First-principles data

According to a mean-field microkinetic model on optB88-vdW//rev-vdW-DF2 (worse than guessing on published processes), thermal ALD of NbSi2 on Si-terminated NbSi2(10-12) from NbH3Cp2, then SiH4 (doses: 10 Pa for 2 s then 100 Pa for 10 s, with 5 s purges) (remark: this model missed its lab check; the model has no sink for the precursor's carbon, so any that stays limits growth; saturation is unsure, as dense layers rebuild the surface; no growth of NbSi2, with solid SiC favoured; that may be false, as this functional puts deposition too far uphill) has a net growth per cycle (GPC) of Nb at 100 °C of 0.00 atoms/nm², a net growth per cycle (GPC) of Si at 100 °C of 0.00 atoms/nm², a net growth per cycle (GPC) of Nb at 200 °C of 0.00 atoms/nm², a net growth per cycle (GPC) of Si at 200 °C of 0.00 atoms/nm², a net growth per cycle (GPC) of Nb at 300 °C of 0.00 atoms/nm² and a net growth per cycle (GPC) of Si at 300 °C of 0.00 atoms/nm².